Calculations on Ga3AlP2Bi2 (space group R3m) with r2SCAN+SOC yield a DOS within ~0.2 eV of EF of 0.076 states/eV per atom. With r2SCAN-L, we obtain for PtAg5 (space group P-6m2) a DOS within ~0.2 eV of EF of 0.328 states/eV per atom. Calculations on Rh3Al5 (space group P-6m2) with r2SCAN meta-GGA yield a ρ_calc of 6.340 g/cc, a mean distance to the closest neighbouring atom of 2.562 angstrom, a lattice parameter a of 2.904 angstrom, a unit-cell edge length c of 15.91 angstrom and a mean bond length between the Rh site and its 12 nearest neighbours of 2.718 angstrom. With HSE06 hybrid DFT, we obtain for Pb2HfTiO6 (space group Imm2) an incompressibility of 120 GPa. Calculations on ScNbCo4 (space group F-43m) with DFT (PBEsol) yield an incompressibility of 219 GPa. Calculations on HfV2S4Se2 (space group P-3m1) with HSE06+D3(BJ) yield a magnetization M of 0.22 μB/atom. With r2SCAN+rVV10, we obtain for TlCu3O2 (space group P2) a theoretical bandgap energy of 0.15 eV. Calculations on In2Al5As6Sb (space group R3m) ((0001) biaxial strain, ε = -1.5%) with r2SCAN meta-GGA (remark: without LO-TO splitting) yield an ω_max(Γ) of 378 cm-1. With HSE06 hybrid DFT, we obtain for Ba2CrTeO6 (space group Fm-3m) a theoretical bandgap energy of 0.00 eV. Calculations on Zn6Te5Se (space group Cm) with PET-MAD-S 1.6 (machine-learned potential) yield a Voigt–Reuss–Hill shear modulus of 24.40 GPa, a modulus of elasticity (Hill average) of 62.71 GPa, a maximum phonon frequency at Γ (simulation cell) of 206.4 cm-1, a Poisson's ratio νH in the Hill approximation of 0.285, a speed of sound (longitudinal, polycrystalline) of 3.813 km/s and a transverse sound velocity vt of the polycrystalline aggregate of 2.091 km/s. Calculations on SrCu2GeP (space group I4mm) with DFT (PBEsol) yield a basal-plane ρλ of 16.98 10⁻¹⁶ Ω m², a c-axis resistivity–mean free path product of 21.28 10⁻¹⁶ Ω m², a Poisson's ratio νH in the Hill approximation of 0.231, a speed of sound (longitudinal, polycrystalline) of 5.201 km/s, a transverse sound velocity vt of the polycrystalline aggregate of 3.078 km/s and a Debye temperature ΘD from the average sound velocity of 395.3 K. With PET-OMat-S (machine-learned potential), we obtain for LaScSe2 (space group P4/mmm) a formation enthalpy of -1.66 eV/atom. Calculations on CdSn3Se4 (space group Pm-3m) with r2SCAN meta-GGA yield an incompressibility of 56 GPa. With DFT (PBEsol), we obtain for Hf2SnSb3 (space group P-4m2) a DOS within ~0.2 eV of EF of 0.348 states/eV per atom, a Voigt–Reuss–Hill shear modulus of 49.06 GPa, a modulus of elasticity (Hill average) of 125.9 GPa, a single-crystal elastic constant C11 of 147.5 GPa, a single-crystal elastic constant C12 of 91.27 GPa and a single-crystal elastic constant C13 of 48.47 GPa. With DFT (PBEsol), we obtain for La2PdCu (space group Amm2) (remark: without LO-TO splitting) an ω_max(Γ) of 133 cm-1. Calculations on Ti5Ru (space group P4/mmm) with r2SCAN+SOC yield a mean atomic volume of 16.3 Å³ per atom. With HISS, we obtain for LuZrSbO6 (space group P312) a theoretical bandgap energy of 5.86 eV. Calculations on ZrZnGa2 (space group P4/mmm) with DFT (PBEsol) yield a mean atomic volume of 16.2 Å³ per atom. Calculations on RbTaF3 (space group Pm-3m) ((001) plane strained biaxially by -2.25%, remaining dimensions unchanged) with PET-OMAD-S (machine-learned potential) yield an energy difference ΔE with respect to the unstrained lattice of 9.475 meV per atom and a mean biaxial stress (tension positive) of -5.025 GPa. With DFT (PBEsol), we obtain for Cd2Pb2SnS5 (space group R3m) (remark: doubtful) a static εr of 84.4. With LMBJ, we obtain for CaY2SnO6 (space group R3) (+4.5% biaxial strain in the (10-10) plane) a theoretical bandgap energy of 5.37 eV. With HSE06 hybrid DFT, we obtain for CsAlTe2 (space group C2/c) a theoretical bandgap energy of 2.83 eV. Calculations on Sr4TeSI2 (space group P2/m) with DFT (PBEsol) yield a lowest ω_opt(Γ) (< 0 if imaginary) of 50.56 cm-1. With GW (G0W0 from r2SCAN), we obtain for ordered Rb2Se0.5Te0.5 (space group R-3m) ((11-20) plane strained biaxially by -3.6%, remaining dimensions unchanged) a theoretical bandgap energy of 3.46 eV. With LAK, we obtain for BaCu2TiS3Se (space group P1) (remark: doubtful: it includes the strain energy of another functional's geometry) a formation enthalpy of -1.31 eV/atom. Calculations on SnF2 (space group C2/m) with rVV10 yield a lowest ω_opt(Γ) (< 0 if imaginary) of -118.9 cm-1. Calculations on Al4N3P (space group P-43m) (+1.5% biaxial strain in the (001) plane) with vdW-DF-cx yield a theoretical bandgap energy of 0.00 eV. With r2SCAN meta-GGA, we obtain for Lu4Au3Li (space group P4/mmm) an incompressibility of 68 GPa. Calculations on Mg4ZnCdS6 (space group C2/m) (15 GPa) with r2SCAN+rVV10 yield a theoretical bandgap energy of 2.30 eV. Calculations on Ga2In2TeS3Se2 (space group P1) with DFT (PBEsol) (remark: doubtful) yield an ε∞ (isotropic average) of 7.871 and a zero-frequency electronic refractive index (directional average) of 2.805. Calculations on RbYS2 (space group P6_3/mmc) with PET-OMat-S (machine-learned potential) (remark: without LO-TO splitting) yield an ω_max(Γ) of 300 cm-1. Calculations on RuAl5 (space group P-62m) with DFT-LDA yield a DOS within ~0.2 eV of EF of 0.390 states/eV per atom.